First-principles data

formula  system  functional  remark  upper limit of log10 k∞ (k∞ in s⁻¹) at 200 °C  upper limit of log10 k∞ (k∞ in s⁻¹) at 300 °C  upper limit of log10 k∞ (k∞ in s⁻¹) at 400 °C
gas-phase reaction Mo(C2H4)(CO)5 → Mo(C2H4)(CO)4 + CO  -  a collision-limit estimate on ωB97M-V//PBE0-D3(BJ)  not checked against measurements  3.2  5.8  7.7
gas-phase reaction TaMeCl4 → TaMeCl3 + Cl  -  a collision-limit estimate on r2SCAN-D4//PBE0-D3(BJ)  not checked against measurements  -24.7  -17.3  -12.2
gas-phase reaction TaHF4 → TaHF3 + F  -  a collision-limit estimate on ωB97M-V//PBE0-D3(BJ)  not checked against measurements  -46.0  -34.8  -27.0
gas-phase reaction HfCl3(NMe2) → HfCl2(NMe2) + Cl  -  a collision-limit estimate on PBE0-D3(BJ)  not checked against measurements  -39.1  -29.4  -22.6
gas-phase reaction ZnCl(acac) → ZnCl + acac  acac: acetylacetonato  a collision-limit estimate on ωB97M-V//PBE0-D3(BJ)  not checked against measurements  -24.7  -16.9  -11.5
gas-phase reaction Zr(NMe2)(OMe)3 → Zr(OMe)3 + NMe2  -  a collision-limit estimate on PBE0-D3(BJ)  not checked against measurements  -17.7  -11.1  -6.5
the gas-phase reaction CuCp2 → CuCp + Cp  -  a collision-limit estimate on ωB97M-V//PBE0-D3(BJ)  not checked against measurements  -2.2  1.4  3.9
gas-phase reaction HfCl(NMe2)3 → Hf(NMe2)3 + Cl  -  a collision-limit estimate on ωB97M-V//PBE0-D3(BJ)  not checked against measurements  -43.8  -33.1  -25.6
gas-phase reaction TaF3 → TaF2 + F  -  a collision-limit estimate on CCSD(T)//PBE0-D3(BJ)  not checked against measurements; a ground state's spin is unsure  -52.7  -40.5  -32.0
gas-phase reaction In(NH2) → In + NH2  -  a collision-limit estimate on CCSD(T)//PBE0-D3(BJ)  not checked against measurements; spin-orbit coupling is treated only roughly  -17.1  -11.4  -7.5
gas-phase reaction AlMe3(OH2) → AlMe3 + H2O  -  a collision-limit estimate on ωB97M-V//PBE0-D3(BJ)  not checked against measurements  9.6  10.7  11.5
gas-phase reaction ZrF(NMe2)3 → ZrF(NMe2)2 + NMe2  -  a collision-limit estimate on ωB97M-V//PBE0-D3(BJ)  not checked against measurements  -20.9  -13.8  -8.8